Calculated properties

| formula | symmetry | case | method | remark | result |
|---|---|---|---|---|---|
| gaseous AlHMeCl | - | name: chlorohydrido(methyl)aluminium | ωB97M-V//ωB97X-D3(BJ) | - | C 2p share of the orbital emptied by vertical ionization 38 %; Cl 3p share of the orbital emptied by vertical ionization 26 %; H 1s share of the orbital emptied by vertical ionization 25 %; Al 3p share of the orbital emptied by vertical ionization 6 %; root-mean-square radius of the orbital emptied by vertical ionization 2.0 Å |
| wurtzite GaN | P63mc | As on N's site next to interstitial H, net spin 1 μB at charge 0 and 0 μB at charge -1, in a metastable form at charge 0 | HSE | one charge is never the lowest (negative U); other motions may carry the capture; such barriers missed their lab check, and real ones can be far lower | Marcus capture barrier (hole capture at charge -1) 0.35 eV |